First-principles data

DFT-LDA gives TiPtTe4 (space group P-3m1) a near-Fermi-level density of states (DOS, window half-width ≈ 0.4 eV) of 0.546 states/eV per atom.
DFT-LDA gives phosphorus substituting for germanium (site 6 of 6) in SnSi6CGe6 (space group Cm) (1 in 18) a near-Fermi-level density of states (DOS, window half-width ≈ 0.4 eV) of 0.077 states/eV per atom.
DFT-LDA gives aluminum substituting for nickel (site 2 of 3) in Fe3Pt2Ni5 (space group P4/mmm) (20% Al) a near-Fermi-level density of states (DOS, window half-width ≈ 0.4 eV) of 1.016 states/eV per atom, a spin polarization near EF of -41.75 %, a M_tot per cell of 10.09 μB and a maximum spin magnetic moment on a single atom of 2.642 μB.
GGA-PBEsol gives a neutral native yttrium interstitial in Y8CSe3S4 (space group R-3m) (32-atom cell) a near-Fermi-level density of states (DOS, window half-width ≈ 0.4 eV) of 0.407 states/eV per atom.
MS-PBEl predicts that Sc2AlN (space group P63/mmc) has a near-Fermi-level density of states (DOS, window half-width ≈ 0.4 eV) of 0.481 states/eV per atom.
BEEF-vdW predicts that nickel substituting for ruthenium in La4RuZn2 (space group C2/m) (1 in 4) has a near-Fermi-level density of states (DOS, window half-width ≈ 0.4 eV) of 0.985 states/eV per atom.
HSE gives rubidium substituting for barium (10-fold site) in Ba2RhPdGa (space group P4/nmm) (25% Rb) a near-Fermi-level density of states (DOS, window half-width ≈ 0.4 eV) of 0.370 states/eV per atom.
HSE gives tantalum substituting for scandium in ScPdIn5 (space group P4/mmm) (1 in 4) a near-Fermi-level density of states (DOS, window half-width ≈ 0.4 eV) of 0.355 states/eV per atom.